First-principles data

TASK on r2SCAN geometries predicts that 4H-SiC (space group P6₃mc) in which P replaces 6.25% of the C atoms (3.0×10²¹ cm⁻³) (periodic array of neutral dopants, site beside 4 Si (hexagonal), at the undoped r2SCAN lattice, site symmetry 3m, no spin-orbit coupling) (remark: not checked against measurements; another form is close in energy, and other methods may prefer it; its carriers are neither clearly free nor bound) has a shift on doping of the lowest level into which the valence band edge splits of -0.433 eV, a spectral weight of the lowest level into which the valence band edge splits of 31 %, a shift on doping of the second-lowest level into which the valence band edge splits of 0.347 eV and a spectral weight of the second-lowest level into which the valence band edge splits of 64 %. LAK on r2SCAN geometries predicts that 3C-SiC (space group F-43m) doped with 1.8×10²¹ cm⁻³ Te occupying 3.7% of the C sites (periodic array of neutral dopants, at the undoped r2SCAN lattice, no spin-orbit coupling) (remark: not checked against measurements; its carriers just fill a band of the ordered array, and might be free in a random alloy) has a shift on doping of the lowest level into which the valence band edge splits of -0.453 eV, a spectral weight of the lowest level into which the valence band edge splits of 29 %, a shift on doping of the second-lowest level into which the valence band edge splits of 0.224 eV and a spectral weight of the second-lowest level into which the valence band edge splits of 68 %. HSE06 on r2SCAN geometries gives ZnO (P63mc) at a doping level of 1.2×10²¹ cm⁻³ (2.78% substitution of O by I) (periodic array of neutral dopants, at the undoped r2SCAN lattice, no spin-orbit coupling) (remark: not checked against measurements) a shift on doping of the lowest level into which the valence band edge splits of -0.215 eV, a spectral weight of the lowest level into which the valence band edge splits of 8 %, a shift on doping of the second-lowest level into which the valence band edge splits of 0.057 eV and a spectral weight of the second-lowest level into which the valence band edge splits of 80 %. LAK on r2SCAN geometries predicts that SiGe (F-43m) with N on 3.12% of the Ge sites (7.3×10²⁰ cm⁻³) (ordered alloy, periodic array of neutral dopants, at the undoped r2SCAN lattice, site symmetry 3m, no spin-orbit coupling) (remark: not checked against measurements) has a shift on doping of the lowest level into which the valence band edge splits (minority spin) of -0.071 eV, a spectral weight of the lowest level into which the valence band edge splits (minority spin) of 60 %, a shift on doping of the second-lowest level into which the valence band edge splits (minority spin) of -0.002 eV and a spectral weight of the second-lowest level into which the valence band edge splits (minority spin) of 29 %. r2SCAN meta-GGA predicts that ZnO (P63mc) at a doping level of 2.6×10²¹ cm⁻³ (6.25% substitution of Zn by Sc) (periodic array of neutral dopants, at the undoped r2SCAN lattice, no spin-orbit coupling) (remark: not checked against measurements) has a shift on doping of the lowest level into which the valence band edge splits of -0.598 eV, a spectral weight of the lowest level into which the valence band edge splits of 9 %, a shift on doping of the second-lowest level into which the valence band edge splits of -0.016 eV and a spectral weight of the second-lowest level into which the valence band edge splits of 75 %. HSE06 on r2SCAN geometries gives La-doped InGaZnO4 (R3m, 25% of Zn sites substituted, 3.1×10²¹ cm⁻³) (crystal with Ga and Zn in separate layers, periodic array of neutral dopants, at the undoped r2SCAN lattice, no spin-orbit coupling) (remark: not checked against measurements; the valence band edge is ill-defined) a shift on doping of the lowest level into which the valence band edge splits of -1.142 eV, a spectral weight of the lowest level into which the valence band edge splits of 10 %, a shift on doping of the second-lowest level into which the valence band edge splits of -0.904 eV, a spectral weight of the second-lowest level into which the valence band edge splits of 24 %, a shift on doping of the third-lowest level into which the valence band edge splits of -0.801 eV and a spectral weight of the third-lowest level into which the valence band edge splits of 7 %. LAK on r2SCAN+rVV10 geometries gives N-substituted 2H-WSe2 (P63/mmc, 6.25% of the Se sublattice, 2.0×10²¹ dopants/cm³) (bulk layered crystal, periodic array of neutral dopants, at the undoped r2SCAN+rVV10 lattice, no spin-orbit coupling) (remark: not checked against measurements; its carriers are neither clearly free nor bound; the valence band edge is ill-defined) a shift on doping of the lowest level into which the valence band edge splits of -0.438 eV, a spectral weight of the lowest level into which the valence band edge splits of 50 %, a shift on doping of the second-lowest level into which the valence band edge splits of 1.052 eV and a spectral weight of the second-lowest level into which the valence band edge splits of 40 %. TASK on r2SCAN geometries gives 4H-SiC:B (P63mc, 0.781% of C sites, [B] = 3.8×10²⁰ cm⁻³) (periodic array of neutral dopants, site beside 4 Si (quasi-cubic), at the undoped r2SCAN lattice, site symmetry 3m, no spin-orbit coupling) (remark: not checked against measurements; another form is close in energy, and other methods may prefer it; its carriers are neither clearly free nor bound; the valence band edge is ill-defined) a shift on doping of the lowest level into which the valence band edge splits (majority spin) of -0.097 eV, a spectral weight of the lowest level into which the valence band edge splits (majority spin) of 41 %, a shift on doping of the second-lowest level into which the valence band edge splits (majority spin) of 0.156 eV and a spectral weight of the second-lowest level into which the valence band edge splits (majority spin) of 54 %. LAK on r2SCAN geometries predicts that 4H-SiC (space group P6₃mc) in which Ge replaces 2.78% of the C atoms (1.3×10²¹ cm⁻³) (periodic array of neutral dopants, site beside 4 Si (quasi-cubic), at the undoped r2SCAN lattice, site symmetry 3m, no spin-orbit coupling) (remark: not checked against measurements; another form is close in energy, and other methods may prefer it; the valence band edge is ill-defined) has a shift on doping of the lowest level into which the valence band edge splits of -0.237 eV, a spectral weight of the lowest level into which the valence band edge splits of 64 %, a shift on doping of the second-lowest level into which the valence band edge splits of 0.723 eV and a spectral weight of the second-lowest level into which the valence band edge splits of 31 %. LAK on r2SCAN geometries gives ZnO (P63mc) with S on 6.25% of the O sites (2.6×10²¹ cm⁻³) (periodic array of neutral dopants, at the undoped r2SCAN lattice, no spin-orbit coupling) (remark: not checked against measurements) a shift on doping of the lowest level into which the valence band edge splits of -0.155 eV, a spectral weight of the lowest level into which the valence band edge splits of 33 %, a shift on doping of the second-lowest level into which the valence band edge splits of 0.299 eV and a spectral weight of the second-lowest level into which the valence band edge splits of 56 %. HSE06 on r2SCAN geometries gives 3C-SiC (space group F-43m) doped with 1.5×10²¹ cm⁻³ Ga occupying 3.12% of the Si sites (periodic array of neutral dopants, at the undoped r2SCAN lattice, no spin-orbit coupling) (remark: not checked against measurements) a shift on doping of the lowest level into which the valence band edge splits of -0.614 eV, a spectral weight of the lowest level into which the valence band edge splits of 10 %, a shift on doping of the second-lowest level into which the valence band edge splits of 0.172 eV and a spectral weight of the second-lowest level into which the valence band edge splits of 88 %. LAK on r2SCAN geometries predicts that P-4m2 Si3Ge doped with 1.5×10²¹ cm⁻³ N (4.17% of the Si sites) (ordered alloy, periodic array of neutral dopants, site beside 4 Si, at the undoped r2SCAN lattice, site symmetry m, no spin-orbit coupling) (remark: not checked against measurements; another form is close in energy, and other methods may prefer it) has a shift on doping of the lowest level into which the valence band edge splits (majority spin) of -0.133 eV, a spectral weight of the lowest level into which the valence band edge splits (majority spin) of 53 %, a shift on doping of the second-lowest level into which the valence band edge splits (majority spin) of 0.175 eV and a spectral weight of the second-lowest level into which the valence band edge splits (majority spin) of 29 %. LAK on r2SCAN geometries predicts that 4H-SiC (space group P6₃mc) in which Ga replaces 2.78% of the C atoms (1.3×10²¹ cm⁻³) (periodic array of neutral dopants, site beside 4 Si (hexagonal), at the undoped r2SCAN lattice, site symmetry 3m, no spin-orbit coupling) (remark: not checked against measurements; another form is close in energy, and other methods may prefer it; the valence band edge is ill-defined) has a shift on doping of the lowest level into which the valence band edge splits (majority spin) of -0.193 eV, a spectral weight of the lowest level into which the valence band edge splits (majority spin) of 75 %, a shift on doping of the second-lowest level into which the valence band edge splits (majority spin) of 1.286 eV and a spectral weight of the second-lowest level into which the valence band edge splits (majority spin) of 19 %. HSE06 on r2SCAN geometries gives sulfur-doped SnO2 (space group P42/mnm) with 3.12% of the oxygen substituted (1.7×10²¹ dopant atoms/cm³) (periodic array of neutral dopants, at the undoped r2SCAN lattice, site symmetry m, no spin-orbit coupling) (remark: not checked against measurements; another form is close in energy, and other methods may prefer it) a shift on doping of the lowest level into which the valence band edge splits of -0.149 eV, a spectral weight of the lowest level into which the valence band edge splits of 76 %, a shift on doping of the second-lowest level into which the valence band edge splits of 0.630 eV and a spectral weight of the second-lowest level into which the valence band edge splits of 14 %. HSE06 on r2SCAN geometries gives diamond (Fd-3m structure) in which nitrogen substitutes for 0.781% of the carbon atoms (1.4×10²¹ impurities per cubic centimeter) (periodic array of neutral dopants, at the undoped r2SCAN lattice, site symmetry 3m, no spin-orbit coupling) (remark: not checked against measurements) a shift on doping of the lowest level into which the valence band edge splits (minority spin) of -0.047 eV, a spectral weight of the lowest level into which the valence band edge splits (minority spin) of 66 %, a shift on doping of the second-lowest level into which the valence band edge splits (minority spin) of 0.110 eV and a spectral weight of the second-lowest level into which the valence band edge splits (minority spin) of 31 %. TASK on r2SCAN geometries gives heavily In-doped Si3Ge (P-4m2) with 2.08% substitution on the Si sublattice (7.5×10²⁰ cm⁻³) (ordered alloy, periodic array of neutral dopants, site beside 2 Si and 2 Ge, at the undoped r2SCAN lattice, site symmetry mm2, no spin-orbit coupling) (remark: not checked against measurements; another form is close in energy, and other methods may prefer it) a shift on doping of the lowest level into which the valence band edge splits of 0.142 eV, a spectral weight of the lowest level into which the valence band edge splits of 46 %, a shift on doping of the second-lowest level into which the valence band edge splits of 0.190 eV and a spectral weight of the second-lowest level into which the valence band edge splits of 44 %.